Simulation summary

[r2SCAN+rVV10] PtNiRu6W4 in P1: density of states within about 0.4 eV of the Fermi level = 0.947 states/eV per atom, energy of mixing from W2Ru3Ni and W2Ru3Pt in the Cm structure = -0.791 meV/atom
[PBEsol] AlB2-type GdB2(11-20) surface, 4.9 Å thin film: net magnetic moment = 2.34 μB per atom
[PET-OMAD-S (machine-learned potential)] ordered PbCd0.5Hg0.5Sn2Se4 in P2/m: shear modulus (Hill average) = 20.29 GPa, Young's modulus (Hill average) = 54.08 GPa, highest zone-centre vibration of the computed cell = 147.4 cm⁻¹, Poisson's ratio (Hill average) = 0.332, longitudinal speed of sound in a polycrystal = 3.316 km/s, transverse speed of sound in a polycrystal = 1.661 km/s
[r2SCAN+SOC] Cu3ZrHf(010) surface in Cmcm, 12.6 Å thin film: work function = 3.42 eV
[r2SCAN] Fe3Sr2O3S2 in Pbam, substitutional Bi on the S site, site fraction 1/8: substitution energy = 3.56 eV
[HSE06] Sn3Ag8(100) surface in C2/m, 4.5 Å thin film (remark: doubtful: it includes the strain energy of another functional's geometry): surface energy = 0.80 J/m²
[HSE06+D3(BJ)] ZrI2Cl in Amm2, substitutional S on the I site (site 2 of 3), site fraction 1/16: calculated gap between filled and empty levels = 0.000 eV
[HSE06] SnZnRhIr in F-43m: density of states within about 0.2 eV of the Fermi level = 0.364 states/eV per atom, mean Fermi velocity = 4.963 10⁵ m/s
[vdW-DF-cx] HfCoSi in Pnma, Pd substituting for Co, 1 in 8 (remark: doubtful: it includes the strain energy of another functional's geometry): substitution energy = 0.06 eV
[r2SCAN] AlB2-type HfB2 in P6/mmm, substitutional Rh on the Hf site, site fraction 1/8: lattice constant a = 3.128 Å, lattice constant c = 3.461 Å, mean distance from the doped site to its 12 nearest neighbours = 2.513 Å, change in volume per atom = -1.056 %
[PBEsol] Ni3Co2Rh2Ir in Fmmm: volume = 11.8 Å³ per atom
[HSE06] ZrTiB4 in P6/mmm, (11-20) surface, 4.6 Å film (remark: doubtful): density of states within about 0.2 eV of the Fermi level = 0.283 states/eV per atom
[r2SCAN+D3(BJ)] ordered SrZr0.5Ti0.5O3 in C2/m, substitutional Ag on the Sr site, site fraction 1/6: net spin moment of the cell = 1 μB, largest spin moment on one atom = 0.372 μB
[B3LYP] T-NbYO4, substitutional Te on the Nb site, x_Te = 25% (remark: doubtful: a reported test of magnetic order or of stability may not show what is said of it): calculated widest gap near the Fermi level = 2.144 eV, calculated gap between filled and empty levels = 1.742 eV [experiment: undoped NbYO4 (C2/c): optical gap 4.4 eV (luminescence excitation spectrum)]
[r2SCAN+SOC] SnInMg2Sr(100) surface in I4mm, 7.0 Å thin film: density of states within about 0.2 eV of the Fermi level = 0.453 states/eV per atom
[HSE06] Pd8Nb(100) surface in I4/mmm, 8.2 Å thin film (remark: doubtful: it includes the strain energy of another functional's geometry): surface energy = 1.79 J/m²
[MS-PBEl] Cd3ZnS3Te in P1, Sb substituting for Cd (site 2 of 6), 1 in 12 (remark: doubtful: it includes the strain energy of another functional's geometry): substitution energy = 2.25 eV
[PBEsol] Ni2GeO4 in Fd-3m, Sc substituting for Ni, 1 in 8: substitution energy = -6.17 eV
[r2SCAN] NbO(110) surface in Pm-3m, 9.9 Å thin film: surface energy = 2.67 J/m²
[PBEsol] Ru2ScKO6(100) surface in Imm2, 11.3 Å thin film (remark: doubtful): surface energy = 1.07 J/m²
[PBEsol] InNi2Pu2(100) surface in P4/mbm, 10.6 Å thin film (remark: not the ground state): work function = 3.08 eV
[HSE06] Rh3InNa4Se8 in R-3m: density = 5.604 g/cm³, mean distance to the nearest neighbour = 2.656 Å, lattice constant a = 7.629 Å, lattice constant c = 20.24 Å, mean distance from Rh to its 6 nearest neighbours = 2.524 Å, mean distance from In to its 6 nearest neighbours = 2.702 Å
[PBEsol] ordered RbMg0.5Cd0.5F3(110) surface in Fm-3m, 6.0 Å thin film: surface energy = 0.78 J/m²
[LDA (VWN)] Th2S2SeH2, 2D slab: calculated widest gap near the Fermi level = 2.588 eV, calculated gap between filled and empty levels = 2.588 eV